{"formula": "the reaction IrH(PF3)* → Ir(PF3)* + H* on Ir(111)", "xc": "rev-vdW-DF2", "Ir-H bond length in the transition state (breaking bond) [angstrom]": 2.89, "ν‡ (magnitude of the imaginary frequency, fixed slab) [cm-1]": 410, "total net Bader charge of the adsorbed species in the TS geometry [e]": -0.08, "ZPE correction to the forward barrier [eV]": -0.07}